dissociative electron ionisation of an isolated PbF3 molecule giving neutral PbF2, F⁺ and 2 outgoing electrons was studied in r2SCAN-D4//ωB97X-D3(BJ) (remark: not checked against measurements), where its thermochemical threshold at 0 K equals 19.24 eV.
Within r2SCAN-D4//ωB97X-D3(BJ), the gas-phase dissociative ionization e⁻ + SiH3(OiPr) → SiH3⁺ + OiPr + 2 e⁻ (remark: not checked against measurements) is found to have a thermochemical threshold at 0 K of 12.75 eV.
the gas-phase dissociative ionization e⁻ + Rh(CO)(N2) → Rh(N2)⁺ + CO + 2 e⁻ was studied in CCSD(T)//ωB97X-D3(BJ) (remark: not checked against measurements; some of this molecule's thresholds have a large triples correction), where its thermochemical threshold at 0 K equals 9.46 eV.
Within B2GP-PLYP-D3(BJ)//ωB97X-D3(BJ), the gas-phase dissociative electron attachment e⁻ + Ti(SiH3)4 → Ti(SiH3)3⁻ + SiH3 (remark: not checked against measurements) is found to have a thermochemical threshold at 0 K of -0.58 eV.
the gas-phase dissociative ionization e⁻ + NbOCl → NbCl + O⁺ + 2 e⁻ was studied in PBE0-D3(BJ)//ωB97X-D3(BJ) (remark: not checked against measurements), where its thermochemical threshold at 0 K equals 21.11 eV.
the gas-phase dissociative ionization e⁻ + Ru(C2H4)(CO)4 → Ru(C2H4)(CO)3⁺ + CO + 2 e⁻ was studied in r2SCAN-D4//ωB97X-D3(BJ) (remark: not checked against measurements), where its thermochemical threshold at 0 K equals 9.03 eV.
Within B2GP-PLYP-D3(BJ)//ωB97X-D3(BJ), the gas-phase dissociative ionization e⁻ + HOF → OF + H⁺ + 2 e⁻ (remark: not checked against measurements) is found to have a thermochemical threshold at 0 K of 17.67 eV.
Within CCSD(T)//ωB97X-D3(BJ), the gas-phase dissociative ionization e⁻ + BMe(AsH3) → B(AsH3) + CH3⁺ + 2 e⁻ (remark: not checked against measurements; a ground state's spin is unsure) is found to have a thermochemical threshold at 0 K of 13.51 eV.
the gas-phase dissociative electron attachment e⁻ + Ir(NMe2)3 → Ir(NMe2)2 + NMe2⁻ was studied in PBE0-D3(BJ)//ωB97X-D3(BJ) (remark: not checked against measurements), where its thermochemical threshold at 0 K equals 2.55 eV.
Within ωB97M-V//ωB97X-D3(BJ), dissociative electron attachment to gas-phase TaOCl3 yielding TaCl3⁻ + O (remark: not checked against measurements; a ground state's spin is unsure) is found to have a thermochemical threshold at 0 K of 6.64 eV.
the reaction GeBr2I2(g) + e⁻ → GeBr2I⁺(g) + I(g) + 2e⁻ was studied in r2SCAN-D4//ωB97X-D3(BJ) (remark: not checked against measurements), where its thermochemical threshold at 0 K equals 10.26 eV.
Within CCSD(T)//ωB97X-D3(BJ), the gas-phase dissociative electron attachment e⁻ + Si(nBu)Cl2 → Si(nBu)Cl + Cl⁻ (remark: not checked against measurements) is found to have a thermochemical threshold at 0 K of -0.21 eV.
Within ωB97M-V//ωB97X-D3(BJ), the dipolar dissociation (DD) channel e + IrS3 → S⁻ + [IrS2]⁺ + e (gas phase, rearranged cation) (remark: not checked against measurements; unsure, as CCSD(T) disagrees; spin-contaminated; a ground state's spin is unsure) is found to have a thermochemical threshold at 0 K of 10.01 eV.
Within ωB97M-V//ωB97X-D3(BJ), the gas-phase dissociative ionization e⁻ + GaEt2Cl → GaEt2⁺ + Cl + 2 e⁻ (remark: not checked against measurements) is found to have a thermochemical threshold at 0 K of 10.49 eV.
the gas-phase dissociative electron attachment e⁻ + SiF3(OH) → SiF3 + OH⁻ was studied in ωB97M-V//ωB97X-D3(BJ) (remark: not checked against measurements), where its thermochemical threshold at 0 K equals 4.26 eV.
Within PBE0-D3(BJ)//ωB97X-D3(BJ), the gas-phase dissociative electron attachment e⁻ + AlH2(NMe3) → AlH(NMe3) + H⁻ (remark: not checked against measurements) is found to have a thermochemical threshold at 0 K of 1.96 eV.